| Compound | System | Functional | Remark | Quadrupolar coupling constant of ⁹¹Zr [MHz] | Electric field gradient asymmetry parameter |
|---|---|---|---|---|---|
| monoclinic ZrO2 | (Mg_Zr + Cl_O) complex, charge -2, spin 1/2, on the O site with 3 Zr at a mean 2.09 Å, about C1 symmetry, nucleus: Zr with 7 O at 2.07 to 2.27 Å, 3.18 Å from the atom with the most spin | HSE06 | not checked against measurements | -10.5 | 0.74 |